DFT results

tetragonal NaCdPTe4 in I-4, tetragonal / r2SCAN meta-GGA / formation energy: -0.29 eV/atom
hexagonal Ti4GaSnN2 in P-6m2, hexagonal / r2SCAN meta-GGA / formation energy: -1.24 eV/atom
tetragonal NaMg4PAs2 in P4/mmm, tetragonal / optPBE-vdW / formation energy: -0.62 eV/atom
TiNbSnC in P63mc / r2SCAN meta-GGA / formation energy: -0.68 eV/atom
monoclinic Ca2La4CoNi3 in Cm, monoclinic / r2SCAN meta-GGA / formation energy: -0.13 eV/atom
triclinic ordered Ta0.5Nb0.5As1.25P0.75 in P1, triclinic / DFT (PBEsol) / formation energy: -0.63 eV/atom
tetragonal CsRbPdCuCl6 in I-4m2, tetragonal / r2SCAN meta-GGA / formation energy: -1.36 eV/atom
tetragonal SrCa2NP in P4/mmm, tetragonal / PET-MAD-S 1.6+D3(BJ) (machine-learned potential) / formation energy: -1.19 eV/atom